Crystal; Method; ΔHf [eV per atom]
hexagonal YPdAl; DFT (PBE); -0.87